crystal  space group  case  method  remark  result
corundum (aluminum(III) oxide)  -  Rh_{i} center, total magnetic moment 1 μB for q = +2 and 2 μB for q = +1  HISS  such values missed their lab check  relaxation energy (charge +2, from the geometry of charge +1) 1.67 eV; Huang Rhys factor (charge +2, from the geometry of charge +1) 21; effective phonon energy (charge +2, along the +2/+1 configuration coordinate) 72 meV; relaxation energy (charge +1, from the geometry of charge +2) 1.79 eV; Huang Rhys factor (charge +1, from the geometry of charge +2) 23; effective phonon energy (charge +1, along the +2/+1 configuration coordinate) 71 meV
4H-SiC  P63mc  Cd on Si's site, on the hexagonal site of Si, net spin 2 μB at charge 0 and 1 μB at charge -1  HSE06  such values missed their lab check  relaxation energy (charge 0, from the geometry of charge -1) 0.28 eV; Huang Rhys factor (charge 0, from the geometry of charge -1) 5.1; effective phonon energy (charge 0, along the 0/-1 configuration coordinate) 45 meV; relaxation energy (charge -1, from the geometry of charge 0) 0.31 eV; Huang Rhys factor (charge -1, from the geometry of charge 0) 5.0; effective phonon energy (charge -1, along the 0/-1 configuration coordinate) 52 meV
monoclinic hafnium(IV) oxide  P21/c  (La_{Hf} + V_{O}) complex, O site in a shell of 3 Hf, mean radius 2.08 Å, charge states 0 and -1 with net moments of 1 μB and 0 μB respectively  HSE06  such values missed their lab check  relaxation energy (charge 0, from the geometry of charge -1) 0.96 eV; Huang Rhys factor (charge 0, from the geometry of charge -1) 28; effective phonon energy (charge 0, along the 0/-1 configuration coordinate) 28 meV; relaxation energy (charge -1, from the geometry of charge 0) 0.91 eV; Huang Rhys factor (charge -1, from the geometry of charge 0) 27; effective phonon energy (charge -1, along the 0/-1 configuration coordinate) 26 meV
CuAu-I ordered In0.5Ga0.5As  -  Ga_{As} center, total magnetic moment 0 μB for q = 0 and 1 μB for q = -1  r2SCAN  one charge would lose its carrier to a band; such values missed their lab check  relaxation energy (charge 0, from the geometry of charge -1) 0.14 eV; Huang Rhys factor (charge 0, from the geometry of charge -1) 15; effective phonon energy (charge 0, along the 0/-1 configuration coordinate) 8 meV; relaxation energy (charge -1, from the geometry of charge 0) 0.19 eV; Huang Rhys factor (charge -1, from the geometry of charge 0) 19; effective phonon energy (charge -1, along the 0/-1 configuration coordinate) 10 meV
MgO  Fm-3m  P on O's site, net spin 0 μB at charge +3 and 1 μB at charge +2  r2SCAN  it has rearranged away from the named sites; a lower electronic state was found; one charge is never the lowest (negative U); such values missed their lab check  relaxation energy (charge +3, from the geometry of charge +2) 2.42 eV; relaxation energy (charge +2, from the geometry of charge +3) 3.03 eV
gallium mononitride (GaN)  -  Os_{Ga} center, total magnetic moment 0 μB for q = +1 and 1 μB for q = 0  DD-r2SCAN  such values missed their lab check  relaxation energy (charge +1, from the geometry of charge 0) 0.70 eV; Huang Rhys factor (charge +1, from the geometry of charge 0) 20; effective phonon energy (charge +1, along the +1/0 configuration coordinate) 30 meV; relaxation energy (charge 0, from the geometry of charge +1) 0.63 eV; Huang Rhys factor (charge 0, from the geometry of charge +1) 18; effective phonon energy (charge 0, along the +1/0 configuration coordinate) 29 meV
β-trisilicon tetranitride  -  Ir_{Si} center, total magnetic moment 1 μB for q = -4 and 0 μB for q = -5  HISS  an unsure charge correction; such values missed their lab check  relaxation energy (charge -4, from the geometry of charge -5) 0.81 eV; Huang Rhys factor (charge -4, from the geometry of charge -5) 18; effective phonon energy (charge -4, along the -4/-5 configuration coordinate) 37 meV; relaxation energy (charge -5, from the geometry of charge -4) 0.87 eV; Huang Rhys factor (charge -5, from the geometry of charge -4) 18; effective phonon energy (charge -5, along the -4/-5 configuration coordinate) 40 meV
zinc-blende SiGe  F-43m  C on Si's site next to a vacancy of Si, an ordered alloy, net spin 1 μB at charge +1 and 0 μB at charge 0  DD-r2SCAN  the same atoms are lower as another defect; the spin is unsure; may be a broken-symmetry spin state; such values missed their lab check  relaxation energy (charge +1, from the geometry of charge 0) 0.06 eV; Huang Rhys factor (charge +1, from the geometry of charge 0) 4.5; effective phonon energy (charge +1, along the +1/0 configuration coordinate) 14 meV; relaxation energy (charge 0, from the geometry of charge +1) 0.07 eV; Huang Rhys factor (charge 0, from the geometry of charge +1) 4.8; effective phonon energy (charge 0, along the +1/0 configuration coordinate) 15 meV